Calculated properties

| Formula | Symmetry | Case | Functional | Remark | Result |
|---|---|---|---|---|---|
| gaseous LaCp2(SiH3) | - | name: bis(cyclopentadienyl)(silyl)lanthanum | binary-encounter-Bethe (BEB) theory on Hartree-Fock orbitals with an ωB97M-V threshold | not checked against measurements | total electron-impact ionization cross section at 8 eV 0.268 Å²; total electron-impact ionization cross section at 10 eV 1.94 Å²; total electron-impact ionization cross section at 12 eV 4.31 Å²; total electron-impact ionization cross section at 15 eV 8.07 Å²; total electron-impact ionization cross section at 20 eV 14.8 Å²; total electron-impact ionization cross section at 30 eV 24.0 Å² |
| amorphous InGaO_x (In/Ga = 1/2) | - | Ga atom (bonded to 4 O; 3.59 Å from the defect) at an O vacancy (charge 0; the missing O was bonded to 2 In and 1 Ga; nearest metals Ga at 1.6 Å, In at 1.7 Å, In at 2.7 Å, In at 2.9 Å and Ga at 3.4 Å) | r²SCAN | not checked against measurements; a learned potential made the glass; with the core hole its sign may differ | initial-state Ga 1s binding-energy shift (relative to its element's mean in the defect-free film) 0.07 eV; initial-state Ga 1s binding-energy shift (relative to the same atom without the defect) -0.04 eV |
| hydroxylated hexagonal La2O3(0001) (10.0 OH nm⁻²) | - | reaction O-H* + Ta(NMe2)5 → O-Ta(NMe2)4* + HNMe2 (first ligand exchange), in-plane supercell area 1.20 nm² | r²SCAN+rVV10 | not checked against measurements | adsorption energy before reaction (negative if bound) -1.30 eV; reaction energy (from the separated reactants to the separated products) -1.69 eV; reaction energy (from the separated reactants to the separated products, at the best site found) -1.82 eV; reaction energy (from the separated reactants to the adsorbed products, before desorption) -2.03 eV; desorption energy of the gaseous product 0.34 eV |
| regular Si-O bond near the interface of HfSiO4 on Si(001) | - | 0.1 Å into the Si from interface 1, the upper (001) face of Si against HfSiO4, total charge 0, reaction: Si-O + HF → Si-F + H-O | r²SCAN+rVV10 | one path at one site in one model; not checked against measurements | forward barrier 1.62 eV |
| additional He atom in a-Ti35Si22N43 | - | mean over cells, most stable site half filled in equilibrium with ideal He gas | r²SCAN | not checked against measurements; the glass itself settled at a site, which makes this unsure; a most stable site has a host atom moved to another place, and a lower one may have been missed; leaves out a cell whose lowest site has an imaginary mode; a learned potential made the glass | log10 of the gas pressure in bar (25 °C) 15.4; log10 of the gas pressure in bar (100 °C) 13.5; log10 of the gas pressure in bar (400 °C) 10.0 |
| porous organosilicate glass (SiCOH) with two methyl groups to three Si (modelled as Si27C18O45H54) | - | reaction Si-CH3 + H2S → Si-SH + CH4 of one molecule with one Si-CH3 bond, at one 1.84 Å bond picked as typical, with the attacked Si bonded to O at 1.62, O at 1.62, O at 1.64 and C at 1.84 Å, and the leaving C to H at 1.09, H at 1.09, H at 1.09 and Si at 1.84 Å at angles of 111°, 111° and 111° to the bond, with the molecule beside it, before it reacts | r²SCAN+rVV10 | the glass is a bond-switching model | Bader charge of the attacked Si 3.16 e; Bader charge of the leaving C -0.78 e; Bader charge of the molecule's S 0.00 e; Bader charge of the transferred H 0.00 e |
| In-Ga-Zn oxide (amorphous, 1:3:6 metal atomic ratio) | - | Zn atom (bonded to 4 O; 3.85 Å from the defect) at interstitial H (charge +1; as a hydroxyl; nearest metals Zn at 2.5 Å, Zn at 2.5 Å, Zn at 2.6 Å, Ga at 3.1 Å and In at 3.6 Å) | LAK on r²SCAN geometries | such values missed their lab check; a learned potential made the glass; includes a lasting rearrangement of the glass | quadrupole coupling C_Q of ⁶⁷Zn 21.8 MHz |
| wurtzite GaN | - | F_N–Be_Ga center, charge -1, atom: F with 1 Be at 1.63 Å and 1 Ga at 1.97 Å, part of the defect | PBEsol ΔSCF on r²SCAN geometries | such values missed their lab check, which had only other elements | core-level F 1s binding-energy shift (relative to F on N's site at charge +2) -2.37 eV |
| amorphous TiSi2O6 | - | one CH4 molecule, at one cell's bottleneck, in a ring of 1 Ti, 5 Si and 6 O atoms, centred 1.81 Å from the nearest atom of the undisturbed glass, closest contact H to O 2.07 Å | r²SCAN on r²SCAN+rVV10 geometries | not checked against measurements; a learned potential made the glass | barrier to permeation (highest point of the easiest path through the glass, relative to the free gas) 2.15 eV; barrier to diffusion (highest point of the easiest path through the glass, relative to the lowest site) 2.20 eV |
| hydroxylated bixbyite In2O3(111) with 3.4×10¹⁴ cm⁻² bridging OH groups | - | reaction O-SnMe(NMe2)2* + H2O → O-SnMe(NMe2)(OH)* + HNMe2 (co-reactant's ligand exchange; following O-H* + SnMe(NMe2)3 → O-SnMe(NMe2)2* + HNMe2; the grafted Sn is bonded to one O of the surface), in-plane supercell area 1.78 nm² | ωB97M-V//r²SCAN+rVV10 | not checked against measurements | adsorption energy before reaction (negative if bound) -0.82 eV; reaction energy (from the separated reactants to the separated products) -0.33 eV; reaction energy (from the separated reactants to the adsorbed products, before desorption) -0.77 eV; desorption energy of the gaseous product 0.44 eV |
| C | Fd-3m | H_i–S_C center, charge 0, spin 1/2, about Cs symmetry, nucleus: C with 3 C at 1.51 to 1.54 Å and 1 S at 1.78 Å, 1.78 Å from the atom with the most spin | PBEsol on HSE06 geometries | - | isotropic ¹³C hyperfine coupling a 134 MHz; axial ¹³C hyperfine coupling b (A∥ = a + 2b) 8.00 MHz; net spin on the atom (in its Voronoi cell) 0.075 electrons |
| the gas-phase abstraction Cu(P(CH3)3)(acac) + OH → Cu(P(CH2)(CH3)2)(acac) + H2O | - | acac: acetylacetonate | ωB97X-D3(BJ) | - | reaction entropy at 298 K and 1 bar 2.0 J/(mol K); zero-point contribution to the reaction enthalpy -0.1 kJ/mol |